DFT results

With r2SCAN+rVV10, we obtain for a Pca2_1 HfO₂ (001) slab in vacuum (6 cation layers) (polar axis c, 1×2 cell, with 2 × (OH⁻ added on the positive face and H⁺ added on the negative face), doped with 1 Nb for Hf and 1 N for O per 52 Å² cell, dopants in the middle layers) (remark: not checked against measurements) a solution energy (taking up monoclinic NbON and giving off monoclinic HfO2) of 0.563 eV per Nb.